Formula, Case, Theory, Remark, Result
Al(111) (clean), "band of the Si-Al stretch of Al bonded to two Al, C, N and Si (one mode per cell) at the reacting site after the step SiMe3* → SiMe2* + Me* (earlier: SiMe3(NMe2) dissociates at its bond to NMe2), computational cell 1.1 nm² in area", rev-vdW-DF2, such values missed their lab check in r2SCAN+rVV10; the product may have lower forms, harmonic vibrational frequency 362 1/cm
"initially bare Au(100), after adsorbing 0.7 F per nm²", "removal of one surface atom as Au(g), 1.34 nm² cell", RPBE//r²SCAN+rVV10, not checked against measurements; an upper bound, "ΔE_removal at the most favorable site found, with any ligands drawn from the surface 2.69 eV"